Calculated properties

According to GGA-PBEsol, a (001) film of Ra2AuO3 (about 13 Å thick (on the ordered crystal's own axes), with Ba for the outermost Ra) has a calculated Eg of 0.00 eV.